Compound	Space group	Case	Functional	Remark	⁶⁹Ga principal hyperfine coupling constant (smallest in magnitude) [MHz]	Middle principal value of A(⁶⁹Ga) by magnitude [MHz]	Largest-magnitude principal value of the ⁶⁹Ga hyperfine tensor [MHz]
wurtzite GaN	-	iron–cadmium defect pair (Fe$_{Ga}$–Cd$_{Ga}$), charge 0, spin 2, about C1 symmetry, nucleus: Ga with 4 N at 1.93 to 1.95 Å, 3.23 Å from the atom with the most spin	HSE	the isotropic part lacks core polarization	20.0	20.7	25.9
zinc-blende GaP	-	vacancy–oxygen defect pair (V$_{Ga}$–O$_{P}$), charge -1, spin 1/2, about C1 symmetry, nucleus: Ga with 4 P at 2.34 to 2.38 Å, 2.34 Å from the atom with the most spin	HSE	the isotropic part lacks core polarization	-38.6	-41.7	-43.9
zinc-blende GaAs	F$\bar{4}$3m	tin–oxygen defect pair (Sn$_{Ga}$–O$_{As}$), charge +1, spin 1/2, about C3v symmetry, nucleus: Ga with 1 O at 2.03 Å and 3 As at 2.44 to 2.51 Å, 3.82 Å from the atom with the most spin, mean of 3 alike	HSE	this charge is never the stable one; the isotropic part lacks core polarization	-6.51	-11.8	-12.4
monoclinic Ga$_2$O$_3$	-	magnesium–magnesium defect pair (Mg$_{Ga}$–Mg$_{Ga}$), charge +1, spin 3/2, on the Ga site with 6 O at a mean 2.00 Å and the Ga site with 6 O at a mean 2.00 Å, about C1 symmetry, nucleus: Ga with 4 O at 1.80 to 1.91 Å, 1.91 Å from the atom with the most spin	HSE	the isotropic part lacks core polarization	-25.3	-26.9	-28.0
InGaZnO4	P2/m	Li on Zn's site next to W on In's site, Ga and Zn ordered in rows, charge 0, spin 1, on the In site with 6 O at a mean 2.19 Å, about C1 symmetry, nucleus: Ga with 5 O at 1.84 to 2.17 Å, 3.59 Å from the atom with the most spin	HSE	sensitive to the k-mesh; rough, as it's sensitive to the k-mesh; the isotropic part lacks core polarization	13.4	13.6	15.6